Simulation summary

VTeSe (C2/m); r2SCAN+rVV10; max. atomic-sphere spin moment ms: 1.42 Bohr magnetons
AgAu₂F₁₂ (P1̄); r2SCAN+rVV10; max. atomic-sphere spin moment ms: 0.56 Bohr magnetons
La₂FeAuN (P4/mmm); r2SCAN; max. atomic-sphere spin moment ms: 2.23 Bohr magnetons
Y₄Sc₃Pd₂ (C2/m); r2SCAN; max. atomic-sphere spin moment ms: 0.17 Bohr magnetons
Ra₂VSi₂O₈ (P4bm); r2SCAN+U; max. atomic-sphere spin moment ms: 0.72 Bohr magnetons; average spin splitting in the highest 1 eV of occupied states: 0.000 eV; mean spin-splitting energy over the first 1 eV of the unoccupied bands: 0.003 eV; total energy of the lowest non-AM ordering minus that of the lowest AM ordering: 0.0 meV per magnetic atom
LiYMo₃O₈ (P3m1); r2SCAN+U; max. atomic-sphere spin moment ms: 1.09 Bohr magnetons
Sr₃Fe₂IrO₉ (P3̄m1); r2SCAN+U; max. atomic-sphere spin moment ms: 3.82 Bohr magnetons
CaLa₂MoO₆ (P2₁/c); r2SCAN+U; max. atomic-sphere spin moment ms: 1.10 Bohr magnetons; total energy of the lowest non-AM ordering minus that of the lowest AM ordering: -1.5 meV per magnetic atom
PtRuO4 (P21/c); r2SCAN; max. atomic-sphere spin moment ms: 0.90 Bohr magnetons; total energy of the lowest non-AM ordering minus that of the lowest AM ordering: -19 meV per magnetic atom
TlCrRuO6 (P312); r2SCAN; max. atomic-sphere spin moment ms: 1.58 Bohr magnetons; total energy of the lowest non-AM ordering minus that of the lowest AM ordering: -10 meV per magnetic atom
HfZrCo (Fmmm); r2SCAN; max. atomic-sphere spin moment ms: 0.80 Bohr magnetons
KCuPuSe₂S (P2₁/m); r2SCAN+rVV10; max. atomic-sphere spin moment ms: 4.27 Bohr magnetons
FeRu₃Si₂ (P4/mmm); r2SCAN; max. atomic-sphere spin moment ms: 3.35 Bohr magnetons
RaN (C2/m); r2SCAN+rVV10; max. atomic-sphere spin moment ms: 0.24 Bohr magnetons
GdCoSi (P4/nmm); r2SCAN; max. atomic-sphere spin moment ms: 7.21 Bohr magnetons
Fe₂Pt₉Ga (P4/mmm); r2SCAN; max. atomic-sphere spin moment ms: 3.62 Bohr magnetons
Y₃Co₇B₂ (P6₃/mmc); r2SCAN; max. atomic-sphere spin moment ms: 1.74 Bohr magnetons; average spin splitting in the highest 1 eV of occupied states: 0.018 eV; mean spin-splitting energy over the first 1 eV of the unoccupied bands: 0.016 eV; maximum current spin polarization: 0.0 %; total energy of the lowest non-AM ordering minus that of the lowest AM ordering: 0.0 meV per magnetic atom
FePt6Al (P4/mmm); r2SCAN; max. atomic-sphere spin moment ms: 3.62 Bohr magnetons
Ni2FeSi (P4/mmm); r2SCAN; max. atomic-sphere spin moment ms: 2.67 Bohr magnetons
TlNpTiCl₆ (P3̄1c); r2SCAN+U; max. atomic-sphere spin moment ms: 3.70 Bohr magnetons
FeRh6Ir (Fm-3m); r2SCAN; max. atomic-sphere spin moment ms: 3.49 Bohr magnetons
GdCoGa2 (Cmmm); r2SCAN; max. atomic-sphere spin moment ms: 7.11 Bohr magnetons
BiMn(BO₃)₂ (P1̄); r2SCAN+U; max. atomic-sphere spin moment ms: 3.41 Bohr magnetons
Sc₃Co₂Si₃ (Cmcm); r2SCAN; max. atomic-sphere spin moment ms: 0.85 Bohr magnetons; total energy of the lowest non-AM ordering minus that of the lowest AM ordering: -9.8 meV per magnetic atom
Na₂PbMnCl₆ (R3); r2SCAN+U+rVV10; max. atomic-sphere spin moment ms: 4.49 Bohr magnetons
BaYMnTe₄ (P2₁/m); r2SCAN+rVV10; max. atomic-sphere spin moment ms: 4.12 Bohr magnetons
Cu₆OF₁₁ (P1); r2SCAN; max. atomic-sphere spin moment ms: 0.88 Bohr magnetons
Ce₃Ti₂N₆ (I4/mmm); r2SCAN; max. atomic-sphere spin moment ms: 0.80 Bohr magnetons
V₂Fe₃Al₃ (Immm); r2SCAN; max. atomic-sphere spin moment ms: 2.15 Bohr magnetons
HfZrMn₄ (P6₃mc); r2SCAN; max. atomic-sphere spin moment ms: 3.30 Bohr magnetons; total energy of the lowest non-AM ordering minus that of the lowest AM ordering: -175 meV per magnetic atom
AgVAsO₆ (C2/c); r2SCAN; max. atomic-sphere spin moment ms: 0.43 Bohr magnetons; total energy of the lowest non-AM ordering minus that of the lowest AM ordering: -10 meV per magnetic atom
Rb3TlMn2Br9 (P-3m1); r2SCAN+U+rVV10; max. atomic-sphere spin moment ms: 4.44 Bohr magnetons